DFT results

With DD-PBE0 on HSE06 geometries, we obtain for niobium incorporated on the zirconium sublattice (Nb$_{Zr}$) in monoclinic ZrO$_2$ (#14) (charge 0, spin 1/2, about C1 symmetry, nucleus: Zr with 7 O at 2.04 to 2.28 Å, 3.32 Å from the atom with the most spin) (remark: not checked against measurements) a quadrupolar coupling constant of ⁹¹Zr of -22.9 MHz. With HSE, we obtain for nickel incorporated on the titanium sublattice (Ni$_{Ti}$) in tetragonal SrTiO$_3$ (charge -1, spin 1/2, about C1 symmetry, nucleus: O with 1 Ti at 1.91 Å, 1 Ni at 1.94 Å and 4 Sr at 2.66 to 2.79 Å, 1.94 Å from the atom with the most spin) (remark: some of the distortion may be the host's own) an isotropic ¹⁷O HFCC of -12.5 MHz, a ¹⁷O dipolar hyperfine coupling T (A∥ = a$_{iso}$ + 2T) of 1.18 MHz, a quadrupolar coupling constant χ of oxygen-17 of -4.79 MHz, an EFG asymmetry parameter η of 0.05, a local spin population from Voronoi analysis of -0.015 electrons and a spin-up minus spin-down s occupation in the atom's PAW sphere of 0.001 electrons. Calculations on Bi on Al's site in α-Al2O3 (charge +1, spin 1/2, about C3 symmetry, nucleus: Al with 6 O at 1.80 to 1.98 Å, 2.96 Å from the atom with the most spin, mean of 3 alike) with DD-PBE0 on HSE06 geometries (remark: the isotropic part lacks core polarization) yield an isotropic ²⁷Al HFCC of -4.67 MHz and a ²⁷Al dipolar hyperfine coupling b (A$_∥$ = a$_{iso}$ + 2b) of 0.32 MHz. With r²SCAN, we obtain for Mo at the Σ3(111)[1$\bar{1}$0] coherent twin boundary in fcc Rh (substituted for Rh, areal solute concentration 5.33 atoms/nm²) a shortest Mo–Rh interatomic distance of 2.67 angstrom, a Bader charge of the Mo solute of 1.06 e and a Δδ$_n$ (normal expansion, relative to clean GB) of 0.03 angstrom. Calculations on HF$_2$⁻-mediated W–O bond scission in the WO$_3$ model cluster WO$_2$(OH)-OWO$_2$OH in water (plus 6 explicit H2O, etchant conc. 1 M, route beginning with attachment of the incoming group to the metal) with LC-ωPBE-D3(BJ)/SMD//B3LYP-D4 (remark: this method missed its lab check; includes the metal's uptake of water; the metal may hold too few waters; forms with a further bridge, which can be much lower, were left out) yield a relative Gibbs energy of the pre-reactive complex (25 °C, separated reactants as zero) of -78.8 kJ mol⁻¹, a G(TS1) − G(separated reactants) for W–F bond formation with H transfer at 25 °C of -58.6 kJ mol⁻¹, a Gibbs free energy of the first intermediate (bond intact, new non-water ligand on the metal) relative to the separated reactants at 25 °C of -93.5 kJ mol⁻¹, a free energy of the second transition state (W–F bond formation and hydrogen transfer) with respect to the isolated reactants at 25 °C of -69.7 kJ mol⁻¹, a Gibbs free energy of the second intermediate (bond intact, new non-water ligand on the metal) relative to the separated reactants at 25 °C of -110.6 kJ mol⁻¹ and a ΔG‡ for W-O bond cleavage via TS3 measured from the separated reactants at 25 °C of -57.5 kJ mol⁻¹. Calculations on Sr on Hf's site next to Ta on Hf's site in monoclinic HfO2 (P21/c) (charge -2, spin 1/2, about C1 symmetry, nucleus: Hf with 7 O at 2.07 to 2.26 Å, 3.41 Å from the atom with the most spin) with HSE (remark: hardly checked against measurements for such a metal; the isotropic part lacks core polarization) yield a ¹⁷⁷Hf isotropic hyperfine parameter a$_{iso}$ of 8.02 MHz and a ¹⁷⁷Hf dipolar HFC A$_{dip}$ (A∥ = A$_{iso}$ + 2A_dip) of 0.29 MHz. Calculations on the recoil ejection of Br from the surface of clean Ge(100)-p(2×2) buckled-dimer surface after addition of 4.7 Br atoms per nm² (outward normal impulse on an outermost bromine atom bound to 1 surface germanium atom, recoil energy 3.774 eV, one trajectory in a 1.28 nm² simulation cell at 0 K) with r2SCAN molecular dynamics yield a peak retarding force on the recoiling bromine atom of 2.09 eV/Å, an outward z-displacement of Br at max. force of 0.60 angstrom, an exit angle relative to the surface normal as the bromine breaks free of 10 degrees, an in-plane E$_k$ of the Br recoil as it escapes the surface of 0.02 eV, a kinetic energy E$_k$ of the slab as the bromine atom comes free of the surface of 0.32 eV and a largest substrate-atom displacement u$_{max}$ at the instant the emitted Br gets clear of 0.83 angstrom. Calculations on gallium incorporated on the aluminum sublattice next to calcium incorporated on the aluminum sublattice (Ga$_{Al}$–Ca$_{Al}$) in AlN (charge 0, spin 1/2, about C1 symmetry, nucleus: Ga with 4 N at 1.91 to 1.95 Å, part of the defect, 1.95 Å from the atom with the most spin) with DD-PBE0 on HSE06 geometries yield a nuclear quadrupole coupling constant (NQCC) of gallium-69 of 20.5 MHz and a local spin population from Voronoi analysis of -0.008 electrons. Calculations on a Zn atom (bonded to 5 O; 2.73 Å from the defect) at interstitial H (charge +1; as a hydroxyl; nearest metals In at 2.5 Å, In at 2.6 Å, Zn at 2.7 Å, In at 2.8 Å and Zn at 2.9 Å) in amorphous In-Zn mixed oxide with a molar In-to-Zn ratio of 2:1 with r²SCAN (remark: not checked against measurements; a learned potential made the glass; without the cell's charged background, about 0.2 eV higher per unit of positive charge; with the core hole its sign may differ) yield a Zn 1s binding energy shift in the initial-state approximation, relative to the Zn mean in the pristine film of 0.03 eV and an initial-state contribution to the Zn 1s binding energy shift, referenced to the same atom with no defect present of 0.05 eV. With r2SCAN on HSE06 geometries, we obtain for aluminum incorporated on the zirconium sublattice next to aluminum incorporated on the zirconium sublattice (Al$_{Zr}$–Al$_{Zr}$) in ordered Hf$_{0.5}$Zr$_{0.5}$O$_2$ (#7) (polar orthorhombic phase, Hf and Zr in alternate (001) planes, charge -1, spin 1/2, about C1 symmetry, nucleus: Al with 5 O at 1.86 to 2.20 Å, part of the defect, 2.74 Å from the atom with the most spin) (remark: this charge is never the stable one) an e²qQ/h of ²⁷Al of 6.51 MHz and a local spin population from Voronoi analysis of -0.002 electrons. With HSE, we obtain for silicon incorporated on the gallium sublattice next to nitrogen incorporated on the arsenic sublattice (Si$_{Ga}$–N$_{As}$) in GaAs (ground-state structure at each charge state q) a defect relaxation volume in charge state -1 at E$_F$ = E$_{VBM}$ of -25.5 Å3, a defect relaxation volume in charge state -1 at E$_F$ = E$_{CBM}$ of -44.4 Å3, a biaxial strain coefficient of the defect formation energy ((001) plane, tensile positive), lowest value over all orientations, charge state -1, Fermi energy at the valence-band edge of 106 meV/%, a (dE_f/dε_∥)_max over orientations, (001) biaxial strain, tension positive, q = -1, E$_F$ = E$_{VBM}$ of 185 meV/%, a strain derivative of the defect formation energy for uniaxial stress along [110] (tensile strain positive), charge state -1, E$_F$ at the VBM, minimum over defect orientations of -25 meV/% and an upper limit over orientations of the formation energy vs. tensile strain slope, uniaxial stress along [110], charge -1, Fermi energy at the valence band edge of 129 meV/%. With r2SCAN-D4//ωB97X-D3(BJ), we obtain for gas-phase e⁻ + WOCl$_4$(C5H5N) → [WCl$_4$(C5H5N)]⁺ + O + 2 e⁻ (py: pyridine) (remark: not checked against measurements) an E$_{th}$ (thermochemical, 0 K) of 13.20 eV. With optB88-vdW//rev-vdW-DF2, we obtain for HCO on the (001) face of Al/Cu-terminated η2-CuAl in the b < c < a setting (remark: the same calculation in rev-vdW-DF2 missed its lab check) a formation energy E$_f$ with respect to gaseous CH$_4$, H$_2$O and H$_2$ of 0.87 eV. Calculations on SnO$_2$ (#136) (rutile-type, [100] uniaxial tension, all other stress components relaxed) with r²SCAN yield a stored elastic energy at 1% elongation of 0.5 meV per atom, a stored elastic energy at 2.5% elongation of 3.0 meV per atom, a stored elastic energy at 5% elongation of 12.0 meV per atom, a stored elastic energy at 7.5% elongation of 26.9 meV per atom, a stored elastic energy at 10% elongation of 47.6 meV per atom and a stored elastic energy at 12.5% elongation of 73.6 meV per atom. With r2SCAN+rVV10, we obtain for a gain peak (mostly the O-H stretch of OH bonded to Ga) in the infrared difference spectrum (after less before, reacting groups only, field normal to the surface, 20 cm-1 line width) of the step O-Si(SiCl3)Cl2* + H2O → O-Si(SiCl3)Cl(OH)* + HCl (earlier: Si2Cl6 binds at O-H and loses Cl as HCl; SiCl3 = trichlorosilyl) on a-InGaZnO$_4$ surface at a coverage of 6.9 OH/nm² (supercell cross-section 1.2 nm²) (remark: not checked against measurements; one small patch, and a learned potential made the glass; the product may have lower forms) a height-matched single-line IR intensity gained per simulation cell of 4.1 km/mol. With PBEsol on r2SCAN+rVV10 geometries, we obtain for a shorted metal-ferroelectric-metal structure of Pca2_1 ZrO$_2$(001) with Ti-terminated TiN(111) as top and bottom electrodes (8 cation planes thick, rock-salt TiN strained to fit the film, abrupt single-domain model, polarization counted from cubic fluorite, with 1/2 O removed and 1/2 F added for each outermost cation at its top interface) (remark: not checked against measurements; a band edge is near the Fermi level in r2SCAN+rVV10, so carriers may spill into the film; electrons in the film probably pin an interface's barrier) a ferroelectric modulation of the two-interface mean electron barrier (P↑ minus P↓) of 0.22 eV. With rev-vdW-DF2, we obtain for an ordered monolayer of the amine C10H6F17N (R-NH2 → RNH2*, R = 1H,1H,2H,2H-perfluorodecyl) on bare Cu(110) (3.72 molecules per nm², 2 per cell) (remark: this kind of calculation missed its lab check; such tilts were far too large) an avg. tail tilt vs. surface normal of 23 degrees. With optB86b-vdW on r2SCAN geometries, we obtain for cadmium diffusing by the vacancy mechanism in V$_2$N (#162) (on the V sublattice, in a pair with one V vacancy) (remark: not checked against measurements) a vacancy–solute binding energy, positive for attraction of 0.64 eV. With rev-vdW-DF2, we obtain for the band of the antisymmetric As-H stretch of AsH2 bonded to Si (one mode per cell) at the reacting site after the step AsH3(g) → AsH2* + H* (at an adatom and the nearest rest atom (bare Si and bare Si)) on adsorbate-free Si(111)-2×2 surface with adatoms (supercell cross-section 1.5 nm²) (remark: the product may have lower forms) a harmonic frequency of 2087 1/cm. With PBEsol on HSE06 geometries, we obtain for chromium incorporated on the indium sublattice (Cr$_{In}$) in bixbyite In$_2$O$_3$ (#206) (charge +2, spin 1/2, on the In site with 6 O at a mean 2.19 Å, about C2 symmetry, nucleus: Cr with 6 O at 1.73 to 2.24 Å, part of the defect and with the most spin) a local spin population from Voronoi analysis of 1.002 electrons. With r²SCAN, we obtain for Ni on Al's site in AuAl2 (Fm-3m) (remark: not checked against measurements) a solution energy of Ni relative to bulk Ni and bulk Al of 1.36 eV. Calculations on an H atom (neighbours Zn at 1.62 Å (which has 3 O), In at 2.04 Å (4 O); nearest O at 2.53 and 2.62 Å) at an O vacancy holding two H (charge 0; as two H on metals; the missing O was bonded to 1 In and 3 Zn; nearest metals Zn at 1.8 Å, In at 1.8 Å, Zn at 2.2 Å, Zn at 2.7 Å and In at 3.2 Å) in amorphous In-Zn mixed oxide with a molar In-to-Zn ratio of 1:2 with r²SCAN (remark: such values missed their lab check, which had only other elements; a learned potential made the glass) yield a ²H quadrupole coupling C_Q (eQV_zz/h) of 0.048 MHz and an EFG asymmetry parameter η of 0.64. With RPBE on rescaled r2SCAN geometries, we obtain for a freestanding 0.6-nm-diameter nanowire oriented along the [100] direction of ScAl (#221) (wire stoichiometry Al$_3$Sc$_2$, 5 atoms in the 1D unit cell) (remark: not checked against measurements) an energy per atom relative to the bulk crystal at 0 K (excess atoms referenced to Al metal) of 1.083 eV per atom and a surface energy per nominal area at 0 K (excess atoms referenced to Al metal) of 1.33 J/m². With RPBE//rev-vdW-DF2, we obtain for the reaction Ru(tmm)(CO)3* → Ru(tmm)(CO)2* + CO* on Ru(10-15) precovered with 8.9 NH per nm² (1.69 nm² cell, tmm: trimethylenemethane) (remark: the clean surface's value is doubtful) a change in transition-state energy from the clean surface, with both energies relative to the gas of 3.50 eV.